Computed values

- TmCuGe (P63mc): DFT (r2SCAN) V/N 18 A^3/atom
- AuGa (Pnma): DFT (PBEsol) formation energy from the elements -0.3 eV/atom
- Y2CuO2Br3 (P21/m), (102) surface: r2SCAN+rVV10 (remark: perhaps lowered by a distortion) surface energy 0.5 J/m2
- K3Cu3As2 (R-3m): r2SCAN+rVV10 V/N 24 A^3/atom
- Tb2Ni2Ir2As3 (I-4m2): DFT (r2SCAN) V/N 17 A^3/atom
- −0.6% strained Pt/Re/Os(0001) at 170 °C: RPBE normalized first moment of the d-projected DOS -2.88 eV, minimum exchange energy with the second layer 0.33 eV, energy of adsorption of CO on the surface -0.943 eV
- Al3BAs4O16 (I-4): GW (G0W0 from r2SCAN) calculated Eg 8.4 eV
- ScCoNi (Imma): DFT (r2SCAN) formation energy from the elements -0.4 eV/atom
- MgPd2 (Pnma), (210) surface: RPBE RPBE adsorption energy of H -0.42 eV, RPBE adsorption energy of CO -1.44 eV, ΔE_H* − ΔE_CO* from RPBE 1.02 eV
- Al knocked out of AlN: PBEsol Born-Oppenheimer dynamics atomic displacement threshold energy (Ed) 22.6 eV
- NaCu2Se2 (I4/mmm), (001) slab, alt. termination: DFT (PBE) surface energy 0.3 J/m2
- ThZnPN (P4/nmm): DFT (r2SCAN) net magnetic moment μ 0.0 Bohr magnetons per atom